At the HSE06 on r2SCAN geometries level, a Ga atom (with a share of the trapped electrons; neighbours O at 1.86, 1.88 and 1.90 Å; nearest metal Ga at 2.40 Å; 2.78 Å from the defect) at interstitial H (charge -1; as a hydroxyl; nearest metals Ga at 2.5 Å, Ga at 2.8 Å, Ga at 2.8 Å, Ga at 2.8 Å and Zn at 3.2 Å) in amorphous ternary oxide containing gallium and zinc in a mole ratio of 5 to 1 (remark: such values missed their lab check; a learned potential made the glass; metals trap two of the electrons) shows a ⁷¹Ga quadrupolar coupling constant C_Q of -28.0 MHz and an EFG asymmetry parameter η of 0.26.
According to r2SCAN with semicore states, a Ga atom (bonded to 4 O at 1.83 to 1.87 Å) (the 3rd highest in coupling of 3 such) in amorphous Ga-Zn oxide (Ga:Zn = 2:1) (defect-free, quenched sample 6) (remark: such values missed their lab check; a learned potential made the glass) has a ⁷¹Ga quadrupolar coupling constant C_Q of -13.0 MHz.